## monoclinic hafnium dioxide (P2₁/c, #14), Ca on the Hf site complexed with S on the O site, charge -1, spin 1/2, on the O site with 3 Hf at a mean 2.08 Å, about C1 symmetry, nucleus: O with 3 Hf at 2.08 to 2.15 Å, 2.57 Å from the atom with the most spin
r2SCAN on HSE06 geometries results
remark: this charge is never the stable one; in a test radical the isotropic part was over 25% off the all-electron value
isotropic ¹⁷O hyperfine coupling a: -8.59 MHz
axial ¹⁷O hyperfine coupling b (A∥ = a + 2b): -5.66 MHz

## alpha-Al2O3 (R-3c), Hf on Al's site next to Mg on Al's site, charge -1, spin 1/2, about C3 symmetry, nucleus: O with 4 Al at 1.86 to 1.98 Å, 3.37 Å from the atom with the most spin, mean of 3 alike
r2SCAN on HSE06 geometries results
remark: in a test radical the isotropic part was over 25% off the all-electron value
isotropic ¹⁷O hyperfine coupling a: -22.3 MHz
axial ¹⁷O hyperfine coupling b (A∥ = a + 2b): -1.82 MHz